α-cristobalite SiO$_{2}$(101) surface with 4.9 single silanol groups per nm², band of the O-H stretch of weakly hydrogen-bonded OH bonded to Si (the lower in wavenumber of 2 such; 2 modes per cell) at the reacting site before the step O-HfCl3* + Me2NNH2 → O-HfCl2(NHNMe2)* + HCl (earlier: HfCl4 binds at O-H and loses Cl as HCl), 1.6 nm² cell; r2SCAN+rVV10 (remark: such values missed their lab check in r2SCAN+rVV10); harmonic band position averaged over modes with intensities as weights 3711 1/cm; harmonic frequency ω of the deuterated analog (D for H) 2703 1/cm